AlGa₃Co₄ (space group P4/mmm), Cu_Co center (next to 4 Al and 4 Ga), sublattice concentration 1/16; PBEsol; substitution energy 0.90 eV
AuLuSi (112̄0) (space group P6̄m2), 6.4 Å thick; PBEsol (remark: doubtful); density of states within about 0.2 eV of the Fermi level 0.407 states/eV per atom
ZnFeLa₂C (space group P4/mmm), Ga_Zn center, x_Ga = 16.7%; r²SCAN; density of states within about 0.4 eV of the Fermi level 0.693 states/eV per atom; spin polarisation near the Fermi level -12.68 %; net spin moment of the cell 5.223 μB; largest spin moment on one atom 1.675 μB
Ag₂Ca₃ (100) (space group P4/mbm), 4.0 Å thick; HSE06; theoretical band gap 0.00 eV
RhSrGe₃ (space group I4mm), neutral V_Sr center, 25-atom cell, chemical potentials of the pure elements; HSE06 (remark: doubtful: it includes the strain energy of another functional's geometry); defect formation energy 3.89 eV
Sr₂BaO (space group Fd3̄m), La_Sr center, sublattice concentration 1/16; r²SCAN (remark: doubtful: the moment doesn't fit the electron count, so bands are partly filled on this k-mesh); net spin moment of the cell 2.294 μB; largest spin moment on one atom 0.188 μB
Co6Al5Ge (space group Cmmm), (010) surface, 12.0 Å film; PBEsol; net moment 0.00 μB per atom
Li₃KCs₂Se₃O₁₂ (space group Imm2); HSE06; mean electron mass 0.58 electron masses
PdGaF6 (space group P-1), (010) surface, 11.2 Å film; MS-PBEl; work function 8.69 eV
D019 Co₃Mo, Co-site vanadium, sublattice concentration 1/18; r²SCAN; lattice constant a 5.081 Å; lattice constant c 4.111 Å; mean distance from the doped site to its 12 nearest neighbours 2.558 Å; change in volume per atom 1.221 %
GaHf₂N (space group R3m), neutral V_Ga center, 28-atom supercell; HSE03; density of states within about 0.4 eV of the Fermi level 0.382 states/eV per atom
AuCo₂Hf₂ (101) (space group P4/mbm), 10.2 Å thick; HISS; theoretical band gap 0.00 eV
TiHfF₆ (space group Fm3̄m); TM; density of states within about 0.4 eV of the Fermi level 0.451 states/eV per atom; spin polarisation near the Fermi level 99.02 %; largest spin moment on one atom 1.532 μB
GaAuPt₆ (space group P4/mmm), neutral V_Ga center, 32-atom supercell; GAM; density of states within about 0.4 eV of the Fermi level 0.931 states/eV per atom
InLa₂ (001) (space group Pnma), 19.5 Å thick; BLYP (remark: doubtful: it includes the strain energy of another functional's geometry); surface energy 0.67 J/m²
MoPd5, (10-10) film, about 8 Å thick ({11-20} on the underlying hexagonal axes), with Pt for the outermost Pd; SCAN+rVV10; work function 5.43 eV
InBaAs (space group Pnma); PET-OMat-S (machine-learned potential) (remark: without LO-TO splitting); top optical phonon 177 cm⁻¹
V₃Ag₂S₆Se (101̄0) (space group P6̄2m), 14.1 Å thick; HSE06; work function 4.84 eV
TaPt2 (space group I4/mmm), (001) surface, 8.4 Å film; HSE06 (remark: doubtful: it includes the strain energy of another functional's geometry); surface energy 2.59 J/m²
GaPd₄Ba₂Sb₃ (space group P4̄m2), neutral V_Sb center (4-fold site), 30-atom cell, chemical potentials of the pure elements; r²SCAN; defect formation energy 2.31 eV
Y2OBr2 (space group C2/m); HSE06+D3(BJ); theoretical band gap 0.37 eV
AgAu₂ (space group Fddd), In_Ag center, sublattice concentration 1/8; BLYP; density of states within about 0.4 eV of the Fermi level 0.267 states/eV per atom
V₂Ta₁₆N₉ (space group C2/m), middle impurity pair; r²SCAN; density of states within about 0.4 eV of the Fermi level 0.400 states/eV per atom; interaction energy of the pair (negative for attraction) -0.012 eV
Cd₂Rb₃KCl₄Br₄ (space group Amm2); HSE06; mean distance from K to its 9 nearest neighbours 3.587 Å